Crystal & Space group & System & Theory & Remark & Result \\
\hline
ordered Hf0.5Zr0.5O2 & P-1 & interstitial Mn atom, chemically ordered alloy & DD-RSH-CAM & a lower state may be missing; less sure for a partly filled d or f shell; a charge may not be stable; this method missed its lab check & charge-state transition level (+3/+4) referenced to the VBM 0.30 eV; charge-state transition level (+3/+4) under the CBM 6.23 eV \\
w-AlN & - & Tc substitutional on Al, spin state with total moment 1 μB for defect charge +1 and 0 μB for defect charge 0 & r2SCAN meta-GGA & this method missed its lab check & charge-state transition level (0/+1) referenced to the VBM 2.41 eV; charge-state transition level (0/+1) under the CBM 2.50 eV \\